Simulation summary

formula; functional; remark; result; measured
tetragonal tantalum dioxide (100)/tetragonal thorium oxytelluride (001) interface; r2SCAN+rVV10; -; "shortest interatomic distance across the interface 3.20 Å; interface dipole potential step ΔV -0.14 eV"; -
P-3m1 Ca(OH)2(0001) on Im-3m Ta(110); r2SCAN+rVV10; this method missed its lab check; optical dielectric constant of the film along the surface normal 2.49; -
a-HfO₂ with a largely disordered Zn₃Al overlayer, with 4.5 O/nm² at the interface; r2SCAN with HSE06 band edges; "a learned potential made the glass; doubtful"; hole barrier height 3.912 eV; -
amorphous Ta0.8Mg0.2O2.2 on GaN; r2SCAN with hybrid band edges; "a learned potential made the glass; this method failed a lab check: barrier for electrons"; electron injection barrier 1.509 eV; -
Ca5Sb3 on CdSe(0001); r2SCAN with HSE06 band edges; this method failed its lab check; "electron barrier height -0.33 eV; hole barrier height 1.74 eV"; -
orthorhombic lead zirconate (001) (distorted by relaxation)/hexagonal molybdenum mononitride (101̄0) interface; r2SCAN+rVV10; this method missed its lab check; optical dielectric constant of the film along the surface normal 5.75; -
rhombohedral SrSn₂As₂(0001)/monoclinic Ni₃Sn₄(001) interface; r2SCAN+rVV10; -; "work of separation 0.92 J/m2; shortest interatomic distance across the interface 2.53 Å; work function difference (SrSn₂As₂ minus Ni₃Sn₄) -0.69 eV"; -
cubic aluminum(100)/tetragonal magnesium germanium arsenide (110) interface; r2SCAN+rVV10; -; "shortest interatomic distance across the interface 2.44 Å; interface dipole potential step ΔV -0.18 eV"; -
Er₃Si₅/silicon(001) metal-semiconductor junction, with segregated Zr; r²SCAN; -; interfacial energy 0.57 J/m2; -
tin(100) deposited on zinc oxide (112̄0); r2SCAN+rVV10 with HSE06 band edges; -; electron barrier height -0.05 eV; -
Ni(001) on C(110) (diamond structure); r2SCAN+rVV10 with HSE06 band edges; -; electron barrier height 4.09 eV; Ni on C (diamond): Schottky barrier for electrons = 4.3 eV (film, (111) face, P-doped, oxygen-terminated surface, approximate, same for other metals)
α-FeSi₂/c-BN(001) metal-semiconductor junction; r2SCAN with HSE06 band edges; this method failed its lab check; "electron barrier height 3.62 eV; hole barrier height 2.16 eV"; -
orthorhombic yttrium scandate (001)/cubic copper niobium selenide (110) heterostructure; r2SCAN+rVV10 with HSE06 band edges; -; "valence band offset Ev(YScO₃) − Ev(Cu₃NbSe₄) -1.72 eV; conduction band offset Ec(YScO₃) − Ec(Cu₃NbSe₄) 2.44 eV"; -
cubic holmium arsenide (100)/orthorhombic RuGa₂(010) interface; r2SCAN+rVV10; -; "shortest interatomic distance across the interface 2.37 Å; interface dipole potential step ΔV -0.94 eV"; -
MoRh₃/3C-SiC(110) metal-semiconductor junction; r²SCAN; -; interfacial energy 1.87 J/m2; -
tetragonal hafnium oxide (001)/cubic copper(100) interface; r2SCAN+rVV10; this method missed its lab check; optical dielectric constant of the film along the surface normal 4.44; -